Computed values

Crystal	System	Theory	Result
gas-phase ligand exchange ScCp2Cl + SiH3N(CH3)2 → Sc(N(CH3)2)Cp2 + SiH3Cl	-	ωB97X-D3(BJ)	r_Sc–N (new bond in product 1) 2.03 Å; Mayer bond order (MBO) of the newly formed Sc–N bond in the first product 0.92; q_Sc (Hirshfeld, product 1) 0.46 e; length of the newly formed Si–Cl bond in the second product 2.05 Å; Mayer bond order between the newly bonded Si and Cl atoms in the second product 1.13; Hirshfeld charge at the Si center of the second product 0.34 e
second intermediate (Int2) for HF₂⁻ attack on ScF₂(H₂O)-NHSc(OH)₂(H₂O) (a cluster representing ScN) leading to Sc–N bond rupture in water	3 further explicit waters, etchant at 1 mol/L, a path on which the metal first binds the new group; at this point: with the bond whole and a new group other than water on the metal	B3LYP-D4/C-PCM	Sc(central)–N(leaving) bond length 2.207 Å